First-principles data

## α-cristobalite SiO2(101) surface with 4.9 single silanol groups per nm², band of the bend of OH bonded to Si (mixed with the Si-O stretch of OH bonded to Si; one mode per cell) at the reacting site after the step O-HfCl3* + H2S → O-HfCl2(SH)* + HCl (earlier: HfCl4 binds at O-H and loses Cl as HCl), cell covering 1.6 square nanometres
r²SCAN+rVV10 results
remark: not checked against measurements; the product may have lower forms
infrared intensity per cell for polarization perpendicular to the surface: 9.3 km/mol

## H/Si(001)-(2×1) (fully covered apart from the reacting sites), band of the bend of H bonded to two Si (mixed with the bend of SiH bonded to two Si; the higher in wavenumber of 2 such; one mode per cell) at the reacting site after the step Cl* + H* → HCl(g) (with both atoms from the first of two neighbouring top atoms that aren't dimerised (SiH-Cl and SiH-H); each site atom also has an outer H), cell covering 2.4 square nanometres
r²SCAN+rVV10 results
remark: not checked against measurements; the product may have lower forms
infrared intensity per cell for polarization perpendicular to the surface: 0.7 km/mol